First-principles data

compound & symmetry & case & theory & result & measured \\
\hline
SiTe2 (silicon ditelluride) & I-42d & -0.8% uniaxial deformation along [001] & r²SCAN & unit-cell edge length a 6.500 Å; unit-cell edge length c 9.823 Å; density 4.535 g/cc; average distance from each atom to its closest neighbor 2.528 Å; shortest Si nearest-neighbour distance 2.528 Å; first-shell Si bond distance (max.) 2.528 Å & unstrained SiTe2 (CdI2 type, P-3m1): density = 4.39 g/cm³ (pycnometry) \\
Cu4Zr2Se3S3 & Cm & - & r²SCAN & unit-cell edge length a 19.06 Å; unit cell dimension b 3.812 Å; unit-cell edge length c 6.729 Å; density 5.284 g/cc; average distance from each atom to its closest neighbor 2.342 Å; lattice angle β of the conventional cell 98.28 ° & - \\
ordered CdS0.75Se0.25 & Cm & - & r²SCAN & unit-cell edge length a 13.94 Å; unit cell dimension b 4.200 Å; unit-cell edge length c 7.275 Å; density 4.949 g/cc; average distance from each atom to its closest neighbor 2.555 Å; lattice angle β of the conventional cell 100.0 ° & - \\
LaAuGa6 & P4/mmm & pressurized to 10 GPa & r²SCAN & unit-cell edge length a 4.365 Å; unit-cell edge length c 7.510 Å; density 8.751 g/cc; average distance from each atom to its closest neighbor 2.569 Å; shortest La nearest-neighbour distance 3.253 Å; first-shell La bond distance (max.) 3.303 Å & - \\
Al2GeTe & I-42d & - & r²SCAN & unit-cell edge length a 5.983 Å; unit-cell edge length c 11.96 Å; density 3.944 g/cc; average distance from each atom to its closest neighbor 2.524 Å; shortest Al nearest-neighbour distance 2.450 Å; first-shell Al bond distance (max.) 2.748 Å & - \\
In4HgSeTe2 & P2/m & - & r²SCAN & unit-cell edge length a 7.247 Å; unit cell dimension b 4.352 Å; unit-cell edge length c 7.620 Å; density 7.276 g/cc; average distance from each atom to its closest neighbor 2.984 Å; lattice angle β of the conventional cell 109.3 ° & - \\
YCo2P2 & I4/mmm & - & r²SCAN & unit-cell edge length a 3.836 Å; unit-cell edge length c 9.348 Å; density 6.489 g/cc; average distance from each atom to its closest neighbor 2.373 Å; shortest Co nearest-neighbour distance 2.224 Å; first-shell Co bond distance (max.) 2.224 Å & - \\
NaBrF2 & P63/mmc & at 4 GPa & r²SCAN & unit-cell edge length a 3.589 Å; unit-cell edge length c 11.66 Å; density 3.598 g/cc; average distance from each atom to its closest neighbor 2.051 Å; shortest F nearest-neighbour distance 1.976 Å; first-shell F bond distance (max.) 1.976 Å & - \\
Mg2Cd4Se5Te & P3m1 & - & r²SCAN & unit-cell edge length a 4.352 Å; unit-cell edge length c 21.27 Å; density 4.859 g/cc; average distance from each atom to its closest neighbor 2.644 Å & - \\
RbInSe & Cmcm & +1% uniaxial deformation along [010] & r²SCAN & unit-cell edge length a 4.107 Å; unit cell dimension b 18.54 Å; unit-cell edge length c 5.366 Å; density 4.539 g/cc; average distance from each atom to its closest neighbor 3.001 Å; shortest Rb nearest-neighbour distance 3.467 Å & - \\
Zr3CuAl3Ge2 & P-62m & - & r²SCAN & unit-cell edge length a 6.802 Å; unit-cell edge length c 3.825 Å; density 6.104 g/cc; average distance from each atom to its closest neighbor 2.592 Å & - \\
ZrSnSe2Te2 & C2/m & - & r2SCAN+D3(BJ) & unit-cell edge length a 6.752 Å; unit cell dimension b 3.899 Å; unit-cell edge length c 12.92 Å; density 6.082 g/cc; average distance from each atom to its closest neighbor 2.812 Å; average distance d_avg from Zr to the 6 nearest atoms 2.888 Å & - \\
NbWMoFe & Imm2 & - & r²SCAN & unit-cell edge length a 4.423 Å; unit cell dimension b 4.424 Å; unit-cell edge length c 6.257 Å; density 11.62 g/cc; average distance from each atom to its closest neighbor 2.709 Å; average distance d_avg from Fe to the 8 nearest atoms 2.709 Å & - \\
tetragonal BaO2 & I4/mmm & - & HSE & unit-cell edge length a 3.804 Å; density 5.667 g/cc; average distance from each atom to its closest neighbor 1.877 Å; shortest O nearest-neighbour distance 1.468 Å; first-shell O bond distance (max.) 1.468 Å & a = 5.351 Å (tetragonal), density = 5.43 g/cm³ (tetragonal) \\
Ca2HgF6 & Immm & -2.4% biaxial strain in the (001) plane & r²SCAN & unit-cell edge length a 3.773 Å; unit cell dimension b 5.354 Å; unit-cell edge length c 11.94 Å; density 5.433 g/cc; average distance from each atom to its closest neighbor 2.325 Å; shortest F nearest-neighbour distance 2.315 Å & - \\
zircon-type lutetium orthovanadate & - & +2% uniaxial deformation along [110] & r²SCAN & unit-cell edge length a 7.038 Å; unit-cell edge length c 6.204 Å; density 6.270 g/cc; average distance from each atom to its closest neighbor 1.797 Å; shortest O nearest-neighbour distance 1.706 Å; first-shell O bond distance (max.) 1.706 Å & LuVO4 (zircon-type, I41/amd): density = 6.266 g/cm³ (single crystal, 296 K, X-ray density, single-crystal X-ray diffraction); unstrained LuVO4 (zircon, I41/amd): a = 7.026, c = 6.231 Å \\
BaSrHf2O6 & R3 & pressurized to 2.5 GPa & r²SCAN & unit-cell edge length a 5.659 Å; unit-cell edge length c 16.34 Å; density 7.452 g/cc; average distance from each atom to its closest neighbor 2.141 Å; shortest O nearest-neighbour distance 2.040 Å; first-shell O bond distance (max.) 2.147 Å & - \\
KAgSe & P6_3/mmc & - & HSE & unit-cell edge length a 4.547 Å; unit-cell edge length c 9.375 Å; density 4.470 g/cc; average distance from each atom to its closest neighbor 2.923 Å & KAgSe (PbFCl type, P4/nmm): density = 4.84 g/cm³ (X-ray density, X-ray diffraction) \\
MgZn2In2O6 & R3m & - & r²SCAN & unit-cell edge length a 3.416 Å; unit-cell edge length c 41.55 Å; density 5.705 g/cc; average distance from each atom to its closest neighbor 1.999 Å & - \\
KRb3Ag4Se4 & I4mm & - & HSE & unit-cell edge length a 6.544 Å; unit-cell edge length c 15.80 Å; density 5.120 g/cc; average distance from each atom to its closest neighbor 3.017 Å; shortest K nearest-neighbour distance 3.390 Å; first-shell K bond distance (max.) 3.438 Å & - \\
CsK2Cu3As2 & R-3m & at 4 GPa & r²SCAN & unit-cell edge length a 5.616 Å; unit-cell edge length c 20.37 Å; density 4.938 g/cc; average distance from each atom to its closest neighbor 2.709 Å; shortest Cu nearest-neighbour distance 2.315 Å; first-shell Cu bond distance (max.) 2.315 Å & - \\
FeTaO4 (iron(III) tantalate) & F222 & - & r²SCAN & unit-cell edge length a 5.453 Å; unit cell dimension b 5.454 Å; unit-cell edge length c 9.924 Å; density 6.769 g/cc; average distance from each atom to its closest neighbor 1.976 Å & - \\
BeZn4S4Se & R3m & - & r²SCAN & unit-cell edge length a 3.777 Å; unit-cell edge length c 46.59 Å; density 4.135 g/cc; average distance from each atom to its closest neighbor 2.279 Å & - \\
In3GaP3Sb & R3m & -1.5% uniaxial deformation along [1-100] & r²SCAN & unit-cell edge length a 4.176 Å; unit-cell edge length c 41.37 Å; density 4.965 g/cc; average distance from each atom to its closest neighbor 2.514 Å; shortest Sb nearest-neighbour distance 2.597 Å; first-shell Sb bond distance (max.) 2.828 Å & - \\
Ta2Ru & I4/mmm & - & r²SCAN & unit-cell edge length a 3.185 Å; unit-cell edge length c 9.779 Å; density 15.50 g/cc; average distance from each atom to its closest neighbor 2.759 Å & - \\
Na3TlI4 & Cmmm & - & r²SCAN & unit-cell edge length a 9.450 Å; unit cell dimension b 13.29 Å; unit-cell edge length c 4.663 Å; density 4.428 g/cc; average distance from each atom to its closest neighbor 3.261 Å; average distance d_avg from Na to the 6 nearest atoms 3.283 Å & - \\
ZrSSe & P3m1 & - & HSE06+D3 & unit-cell edge length a 3.717 Å; unit-cell edge length c 6.170 Å; density 4.549 g/cc; average distance from each atom to its closest neighbor 2.598 Å; minimum nearest-neighbour distance for Zr 2.554 Å & - \\
SrCaMgAsSb & Cmc2_1 & - & r²SCAN & unit-cell edge length a 4.498 Å; unit cell dimension b 17.17 Å; unit-cell edge length c 7.669 Å; density 3.911 g/cc; average distance from each atom to its closest neighbor 2.863 Å & - \\
MgScNS & P4/mmm & - & r²SCAN & unit-cell edge length a 3.351 Å; unit-cell edge length c 5.108 Å; density 3.338 g/cc; average distance from each atom to its closest neighbor 2.370 Å & - \\
CoNiZnGe & I-4m2 & - & GGA-PBEsol & unit-cell edge length a 3.806 Å; unit-cell edge length c 6.373 Å; density 9.199 g/cc; average distance from each atom to its closest neighbor 2.482 Å & - \\
SrS2 (strontium disulfide) & C2/c & - & HSE & unit-cell edge length a 9.052 Å; unit cell dimension b 4.561 Å; unit-cell edge length c 8.492 Å; density 3.270 g/cc; average distance from each atom to its closest neighbor 2.411 Å; lattice angle β of the conventional cell 118.5 ° & - \\
CO2 (carbon dioxide) & R-3c & pressurized to 3 GPa & r2SCAN+D3(BJ) & unit-cell edge length a 9.236 Å; unit-cell edge length c 11.40 Å; density 2.082 g/cc; average distance from each atom to its closest neighbor 1.158 Å; shortest O nearest-neighbour distance 1.158 Å; first-shell O bond distance (max.) 1.158 Å & CO2 (solid, Pa-3) at ambient pressure: density = 1.56 g/cm³ (solid) \\